1. As DB with one Al, one Ga and one In back bond near the Al2O3/As-terminated In0.5Ga0.5As(001) interface, 0.8 Å into the In0.5Ga0.5As from interface 2, the lower As-terminated (001) face of In0.5Ga0.5As against Al2O3: TASK (remark: one site in one model; a metastable level in HSE06; the defect moves or rebonds away from this site; the carrier is trapped on other atoms nearby; the same calculation in HSE06 failed its lab check on Si and SiC) Fermi level position above the In0.5Ga0.5As VBM where the stable charge state changes between +1 and 0 0.35 eV